the gas-phase dissociation SiBr(NMe2)⁺ → SiBr⁺ + NMe2; ωB97M-V//ωB97X-D3(BJ) (remark: not checked against measurements); energy change on dissociation at 0 K 2.61 eV
gas-phase elimination of atomic hydrogen from SbH<sub>3</sub>⁺ yielding SbH<sub>2</sub>⁺; ωB97M-V//ωB97X-D3(BJ) (remark: not checked against measurements); energy change on dissociation at 0 K 2.14 eV